Calculated properties

compound  case  functional  remark  result
ZrO2(-111) (monoclinic, hydroxylated, bridging OH at 4.5 nm⁻²)  surface Zr atom (bonded to 7 O, and to N of the adsorbate; 1.1 Å below the adsorbate-free surface's top heavy atom) beside the adsorbed product of the step O-H* + O-Hf(C5H5)(NMe2)2* → (O)2Hf(C5H5)(NMe2)* + HNMe2 (earlier: HfCp(NMe2)3 binds at O-H and loses NMe2 as HNMe2), at a coverage of 0.75/nm²  HSE06 ΔSCF on r2SCAN+rVV10 geometries  its lab check passed, but had no case like this; its calibration, in a metal, may not carry over; the product may have lower forms; less sure for a transition metal in a compound  core-level Zr 3d5/2 binding energy (from the vacuum level of the adsorbate-free surface, calibrated to one measured line) 186.39 eV
amorphous SiO2 with a surface Si-CH3 density of 4.1 nm⁻²  Zr atom (in a molecule with no bond to the surface; bonded to 4 N) of intact adsorbed Zr(NMe2)4, at a coverage of 0.69/nm²  HSE06 ΔSCF on r2SCAN+rVV10 geometries  its lab check passed, but had no case like this; one small patch, and a learned potential made the glass; its calibration, in a metal, may not carry over; less sure for a transition metal in a compound  core-level Zr 3d5/2 binding energy (from the vacuum level of the adsorbate-free surface, calibrated to one measured line) 184.55 eV
amorphous HfO2 with a surface OH density of 6.7 nm⁻²  Zr atom (bonded to 4 Cl, and to 2 O of the surface) of intact adsorbed ZrCl4, at a coverage of 0.84/nm²  r2SCAN ΔSCF on r2SCAN+rVV10 geometries  its lab check passed, but had no case like this; one small patch, and a learned potential made the glass; its calibration, in a metal, may not carry over; a bond of the surface opens; less sure for a transition metal in a compound  core-level Zr 3d5/2 binding energy (from the vacuum level of the adsorbate-free surface, calibrated to one measured line) 186.76 eV
β-Si3N4(0001) slab terminated by 6.0 NH2 and 6.0 NH per square nanometer of surface  Zr atom (in C9H17N2Zr; bonded to 2 N and 5 C, and to N of the surface) of the adsorbed product of the step N-H* + ZrCp(NMe2)3 → N-Zr(C5H5)(NMe2)2* + HNMe2, at a coverage of 0.67/nm²  r2SCAN ΔSCF on r2SCAN+rVV10 geometries  its lab check passed, but had no case like this; its calibration, in a metal, may not carry over; the product may have lower forms; less sure for a transition metal in a compound  core-level Zr 3d5/2 binding energy (from the vacuum level of the adsorbate-free surface, calibrated to one measured line) 184.66 eV
H–Si(100)(2×1) with one Si–H bond per dimer atom  Zr atom (in C6H18N3Zr; bonded to 3 N, and to Si of the surface) of the adsorbed product of the step Si-H* + Zr(NMe2)4 → Si-Zr(NMe2)3* + HNMe2, at a coverage of 0.85/nm²  PBEsol ΔSCF on r2SCAN+rVV10 geometries  its lab check passed, but had no case like this; its calibration, in a metal, may not carry over; the product may have lower forms; less sure for a transition metal in a compound  core-level Zr 3d5/2 binding energy (from the vacuum level of the adsorbate-free surface, calibrated to one measured line) 184.84 eV
bare α-Al2O3(0001)  Zr atom (bonded to 4 Cl, and to 3 O of the surface) of intact adsorbed ZrCl4, coverage 0.73 per nm²  r2SCAN ΔSCF on r2SCAN+rVV10 geometries  its lab check passed, but had no case like this; its calibration, in a metal, may not carry over; less sure, as electrons probably drifted into a level that the hole pulls down; less sure for a transition metal in a compound  core-level Zr 3d5/2 binding energy (from the vacuum level of the adsorbate-free surface, calibrated to one measured line) 187.99 eV
clean CoSi2(111) with the surface stacking sequence Si/Co/Si  Zr atom (bonded to 4 Cl, and to Co and 2 Si of the surface) of intact adsorbed ZrCl4, at a coverage of 0.91/nm²  RPBE ΔSCF on r2SCAN+rVV10 geometries  its lab check passed, but had no case like this; its calibration, in a metal, may not carry over; at best metastable, as a reacted form is lower; less sure for a transition metal in a compound  core-level Zr 3d5/2 binding energy (from the Fermi level, calibrated to one measured line) 180.58 eV
bare Ru(0001) slab  Zr atom (bonded to 3 N and 5 C) of intact adsorbed ZrCp(NMe2)3, at a coverage of 0.99/nm²  PBEsol ΔSCF on r2SCAN+rVV10 geometries  its lab check passed, but had no case like this; its calibration, in a metal, may not carry over; less sure for a transition metal in a compound  core-level Zr 3d5/2 binding energy (from the Fermi level, calibrated to one measured line) 180.26 eV